Calculated properties

rutile stannic oxide, Zn dopant on a Sn site, charge +2, spin 2, about C2v symmetry, nucleus: O with 1 Zn at 2.08 Å and 2 Sn at 2.19 Å, 2.9 Å from the atom with the most spin, mean of 2 alike; r²SCAN on HSE06 geometries (remark: a lower, rearranged state exists); e²qQ/h for ¹⁷O: -9.16 MHz; spin-up minus spin-down electron count in the atom's Voronoi cell: 0.704 electrons
baddeleyite-type hafnia, Ti-Y pair (Ti(Hf)–Y(Hf)), charge 0, spin 1/2, about C1 symmetry, nucleus: O with 3 Hf at 2.16 to 2.19 Å and 1 O at 2.26 Å, with the most spin; r²SCAN on HSE06 geometries (remark: a lower, rearranged state exists); e²qQ/h for ¹⁷O: -9.37 MHz; spin-up minus spin-down electron count in the atom's Voronoi cell: 0.599 electrons
HfZrO4 (Pc), Si on Hf's site next to Ta on Hf's site, polar orthorhombic phase, Hf and Zr in alternate (001) planes, charge 0, spin 1/2, about C1 symmetry, nucleus: O with 1 Ta at 2.10 Å, 2 Zr at 2.15 to 2.20 Å and 1 Hf at 2.26 Å, 2.1 Å from the atom with the most spin; HSE06 (remark: this charge is never the stable one; the sign means little, as η is near 1); e²qQ/h for ¹⁷O: 0.79 MHz; quadrupole asymmetry parameter: 0.91
beta-gallium(III) oxide, Zn-Li pair (Zn(Ga)–Liᵢ), charge +2, spin 1, on the Ga site with 4 O at a mean 1.84 Å, about Cs symmetry, nucleus: O with 1 Li at 1.89 Å and 2 Ga at 1.89 to 2.02 Å, with the most spin, mean of 2 alike; r²SCAN on HSE06 geometries; e²qQ/h for ¹⁷O: -10.1 MHz; spin-up minus spin-down electron count in the atom's Voronoi cell: 0.697 electrons
bixbyite In2O3 (Ia-3), Al on In's site next to Al on In's site, charge +1, spin 1/2, on the In site with 6 O at a mean 2.18 Å and the In site with 6 O at a mean 2.19 Å, about C1 symmetry, nucleus: O with 1 Al at 2.13 Å, 3 In at 2.17 to 2.22 Å and 1 O at 2.34 Å, 2.34 Å from the atom with the most spin; r²SCAN on HSE06 geometries; e²qQ/h for ¹⁷O: -3.97 MHz; spin-up minus spin-down electron count in the atom's Voronoi cell: 0.238 electrons
α-Al2O3 (R-3c), Ga on Al's site next to Si on Al's site, charge 0, spin 1/2, about C3 symmetry, nucleus: O with 1 Si at 1.81 Å and 2 Al at 1.83 to 1.88 Å, 2.36 Å from the atom with the most spin, mean of 3 alike; r²SCAN on HSE06 geometries (remark: this charge is never the stable one); e²qQ/h for ¹⁷O: 3.58 MHz; spin-up minus spin-down electron count in the atom's Voronoi cell: 0.037 electrons
rutile (titania), Cr dopant on a Ti site, charge -1, spin 3/2, about D2h symmetry, nucleus: O with 2 Ti at 1.89 to 1.94 Å and 1 Cr at 1.98 Å, 1.98 Å from the atom with the most spin, mean of 4 alike; r²SCAN on HSE06 geometries; e²qQ/h for ¹⁷O: 1.90 MHz; spin-up minus spin-down electron count in the atom's Voronoi cell: 0.019 electrons
monoclinic zirconium dioxide (No. 14), Ga dopant on a Zr site, charge +2, spin 3/2, about C1 symmetry, nucleus: O with 3 Zr at 2.18 to 2.24 Å, 2.62 Å from the atom with the most spin; r²SCAN on HSE06 geometries (remark: a lower, rearranged state exists); e²qQ/h for ¹⁷O: -11.6 MHz; spin-up minus spin-down electron count in the atom's Voronoi cell: 0.708 electrons
rock salt magnesia, B-Ti pair (B(Mg)–Ti(Mg)), charge 0, spin 3/2, about C1 symmetry, nucleus: O with 1 B at 1.54 Å and 5 Mg at 2.08 to 2.33 Å, 4.44 Å from the atom with the most spin; r²SCAN on HSE06 geometries (remark: a state with opposed spins is lower; the ground state is unsure); e²qQ/h for ¹⁷O: -4.16 MHz; spin-up minus spin-down electron count in the atom's Voronoi cell: 0.043 electrons
α-quartz germania, Mg dopant on a Ge site, charge +2, spin 2, about C1 symmetry, nucleus: O with 2 Ge at 1.75 to 1.76 Å, 5.56 Å from the atom with the most spin; r²SCAN on HSE06 geometries (remark: a lower, rearranged state exists; the ground state is unsure); e²qQ/h for ¹⁷O: -6.81 MHz; spin-up minus spin-down electron count in the atom's Voronoi cell: 0.040 electrons
zircon-type hafnium orthosilicate, Ti dopant on a Hf site, charge -2, spin 1, about Cs symmetry, nucleus: O with 1 Si at 1.59 Å, 1 Hf at 2.00 Å and 1 Ti at 2.71 Å, 2.71 Å from the atom with the most spin; r²SCAN on HSE06 geometries; e²qQ/h for ¹⁷O: -3.45 MHz; spin-up minus spin-down electron count in the atom's Voronoi cell: 0.029 electrons
cubic diamond (carbon), O-O pair (O(C)–O(C)), charge -1, spin 1/2, about Cs symmetry, nucleus: O with 2 C at 1.38 Å, part of the defect, 2.04 Å from the atom with the most spin; r²SCAN on HSE06 geometries; e²qQ/h for ¹⁷O: -12.9 MHz; spin-up minus spin-down electron count in the atom's Voronoi cell: 0.093 electrons
tetragonal STO, Ru dopant on a Ti site, charge +2, spin 1, about C1 symmetry, nucleus: O with 1 Ru at 1.87 Å, 1 Ti at 2.12 Å and 3 Sr at 2.71 to 2.81 Å, 1.87 Å from the atom with the most spin; HSE06 (remark: some of the distortion may be the host's own; the sign means little, as η is near 1); e²qQ/h for ¹⁷O: 3.10 MHz; quadrupole asymmetry parameter: 0.98
α-quartz silicon dioxide, Al-K pair (Al(Si)–Kᵢ), charge +1, spin 1/2, about C1 symmetry, nucleus: O with 2 Si at 1.61 to 1.63 Å, 4.84 Å from the atom with the most spin; r²SCAN on HSE06 geometries (remark: HSE06, which gave the structure, may spread the hole too far); e²qQ/h for ¹⁷O: -5.09 MHz; spin-up minus spin-down electron count in the atom's Voronoi cell: 0.023 electrons
ZrSiO₄ (zirconium orthosilicate) (No. 141), Al dopant on a Si site, charge +1, spin 1, about C2 symmetry, nucleus: O with 1 Si at 1.63 Å and 2 Zr at 2.12 to 2.34 Å, 2.79 Å from the atom with the most spin, mean of 2 alike; r²SCAN on HSE06 geometries (remark: a lower, rearranged state exists); e²qQ/h for ¹⁷O: 2.63 MHz; spin-up minus spin-down electron count in the atom's Voronoi cell: 0.044 electrons
wurtzite zinc(II) oxide (No. 186), Ag-N pair (Ag(Zn)–N(O)), charge +3, spin 1/2, about Cs symmetry, nucleus: O with 1 N at 1.23 Å, 1.23 Å from the atom with the most spin; r²SCAN on HSE06 geometries; e²qQ/h for ¹⁷O: -6.64 MHz; spin-up minus spin-down electron count in the atom's Voronoi cell: 0.304 electrons